First-principles data

We ran HSE06 on a neutral Cu interstitial in CaMgF4 in C2/c (24-atom cell) and found that its calculated highest occupied to lowest unoccupied eigenvalue gap is 1.221 eV, its total spin magnetic moment of the cell is 1 Bohr magnetons and its max. atomic spin moment m_s is 0.150 Bohr magnetons.

When Pt3BSi8P6 in #1 (distant dopant pair) is calculated with HSE06, the calculated highest occupied to lowest unoccupied eigenvalue gap is 0.000 eV.

We ran WC on bismuth replacing tellurium (BiTe) (next to 3 Ti) in a sheet of ordered Zr0.25Ti0.75Te2 (1 in every 24 substituted) and found that its calculated highest occupied to lowest unoccupied eigenvalue gap is 0.000 eV.

We ran mBEEF on tin replacing bismuth (SnBi) in K4Na2AsBi in #187 (1 in every 4 substituted) and found that its calculated highest occupied to lowest unoccupied eigenvalue gap is 0.000 eV.